H$_2$Mg$_2$SiO$_5$ (Imm2) (+1% (001) biaxial strain) was studied in r²SCAN, where its strain energy equals 0.945 meV per atom and its mean in-plane stress σ$_∥$ (positive = tensile) equals 1.549 GPa.